Computed values

A surface Hf atom (bonded to 6 O, and to O of the adsorbate; 2.0 Å below the adsorbate-free surface's top heavy atom) beside intact adsorbed acetone on hydroxylated monoclinic HfO2(-111), with 2.3 terminal OH and 2.3 bridging OH per nm² (coverage 0.76 per nm²) was studied in PBEsol ΔSCF on r2SCAN+rVV10 geometries (remark: its lab check passed, but had no case like this; a bond of the surface opens; less sure for a transition metal in a compound), where its core-level Hf 4f7/2 binding-energy shift (relative to the substrate's own line) equals -0.03 eV.